ordered Sn0.375Si0.125Ge0.5 [Pm, monoclinic] was studied in r²SCAN, where its average distance from Sn to its 4 nearest neighbors equals 2.700 Å and its average distance from Si to its 4 nearest neighbors equals 2.560 Å.